{"formula": "NiMn2O6", "sg": "No. 136", "xc": "r2SCAN+U", "enthalpy of formation [eV per atom]": -1.40}
{"formula": "BeClF", "sg": "No. 19", "xc": "r²SCAN", "enthalpy of formation [eV per atom]": -2.56}
{"formula": "Cs3BaCa2Bi3", "sg": "Pmmn", "xc": "r2SCAN+rVV10", "enthalpy of formation [eV per atom]": -0.89}
{"formula": "Ba2CoSbO6", "sg": "I4/mmm", "xc": "r²SCAN", "enthalpy of formation [eV per atom]": -2.20}
{"formula": "CuHgSbTeSe2", "sg": "No. 36", "xc": "r2SCAN+rVV10", "enthalpy of formation [eV per atom]": -0.14}
{"formula": "Rb2KFeF6", "sg": "No. 12", "xc": "HSE", "enthalpy of formation [eV per atom]": -2.87}
{"formula": "HfNi3Rh3B3", "sg": "No. 186", "xc": "r²SCAN", "enthalpy of formation [eV per atom]": -0.49}
{"formula": "CsCo2O4", "sg": "I-4", "xc": "r²SCAN", "enthalpy of formation [eV per atom]": -1.29}
{"formula": "LiSmS2", "sg": "No. 166", "xc": "vdW-DF-cx", "enthalpy of formation [eV per atom]": -1.86}
{"formula": "CsBa2BiCl2", "sg": "No. 164", "xc": "HSEsol", "enthalpy of formation [eV per atom]": -1.85}
{"formula": "CsGaSe2", "sg": "C2/c", "xc": "GGA-PBE", "enthalpy of formation [eV per atom]": -1.00}
{"formula": "YNi12B6", "sg": "No. 166", "xc": "r²SCAN", "enthalpy of formation [eV per atom]": -0.40}
{"formula": "CsBiO2", "sg": "No. 57", "xc": "r2SCAN+rVV10", "enthalpy of formation [eV per atom]": -1.46}
{"formula": "NaAlB2O5", "sg": "No. 9", "xc": "r²SCAN", "enthalpy of formation [eV per atom]": -2.69}
{"formula": "Ta3ReOs2Si3", "sg": "No. 46", "xc": "GGA-PBE", "enthalpy of formation [eV per atom]": -0.51}
{"formula": "Co2O2(SO4)·3H2O", "sg": "I41", "case": "no spin", "xc": "r2SCAN+rVV10", "enthalpy of formation [eV per atom]": -1.20}